Calculated properties

We ran DFT-PBEsol on the neutral point defect Te_Ga in In2GaTe3 [P-3m1] (24-atom cell, chemical potentials of the pure elements) (remark: doubtful) and found that its E_form is 0.81 eV.
When the neutral point defect Va_Cu (site 2 of 3) in RhPd4Cu5 [P4/mmm] (40-atom cell, chemical potentials of the pure elements) is calculated with r2SCAN+rVV10 (remark: doubtful: it includes the strain energy of another functional's geometry), the E_form is 1.40 eV.
We ran BEEF-vdW on the neutral point defect Sn_Zr (14-fold site) in Zr6Sn2O [P4/mnc] (36-atom cell, chemical potentials of the pure elements) (remark: doubtful: it includes the strain energy of another functional's geometry) and found that its E_form is 1.08 eV.
We ran hybrid DFT (HSE06) on the neutral point defect P_Al (site 5 of 5) in GaAl5P3As3 [Pmm2] (24-atom cell, chemical potentials of the pure elements) (remark: doubtful: it includes the strain energy of another functional's geometry) and found that its E_form is 3.34 eV.
When the neutral point defect Va_Mg (next to 4 S) in Mg3Cd3S5Te [Cm] (36-atom cell, chemical potentials of the pure elements) is calculated with DFT (r2SCAN), the E_form is 5.94 eV.
We ran DFT (r2SCAN) on the neutral point defect Co_Zr (next to 12 Co and 4 Zr) in Zr3Co8Zn [Cm] (36-atom cell, chemical potentials of the pure elements) and found that its E_form is 0.56 eV.
When a neutral Mg vacancy (next to 1 S and 3 Te) in Mg2Cd3S4Te [R3m] (40-atom cell, from the pure elements) is calculated with rMS-RPBEl (remark: doubtful: it includes the strain energy of another functional's geometry), the E_form is 3.24 eV.
When the neutral point defect Va_O in Ba3OS2 [P-3m1] (24-atom cell, chemical potentials of the pure elements) is calculated with DFT-PBEsol, the E_form is 5.32 eV.
When the neutral point defect H_i in La6CO5 [C2/m] (36-atom cell, chemical potentials of the pure elements) is calculated with MACE-MPA-0 (machine-learned potential), the E_form is -0.15 eV.
When the neutral point defect H_i in MgTa3B8 [P6/mmm] (48-atom cell, chemical potentials of the pure elements) is calculated with DFT (r2SCAN), the E_form is 1.00 eV.
When a neutral Pt-on-Cu antisite (next to 3 Cu and 9 Pt) in Pt2Cu [P3m1] (36-atom cell, Pt-rich) is calculated with PET-MAD-S 1.6 (machine-learned potential), the E_form is -0.23 eV.
We ran r2SCAN+SOC on the neutral point defect Va_Ti in TiRh2Al [I4/mmm] (32-atom cell, chemical potentials of the pure elements) (remark: doubtful: it includes the strain energy of another functional's geometry) and found that its E_form is 3.00 eV.